Formula; Symmetry; System; Theory; Result
Ag₂InN₂I; I-4m2, tetragonal; -; PET-OMAD-S (machine-learned potential); lowest zone-center optical phonon frequency (negative if imaginary) 53.87 cm⁻¹
SnSSe; P3m1, trigonal; -; LAK; calculated minimum direct band gap 1.706 eV
vanadium germanide VGe₂; P6₂22, hexagonal; (0001) surface plane, 10.9 Å film; PET-OMat-S (machine-learned potential); specific surface energy 1.22 J/m2
hafnium titanium tin sulfide Hf₂TiSnS₈; -; 2D sheet; vdW-DF-C09; hole eff. mass (directional harmonic avg.) 0.348 m0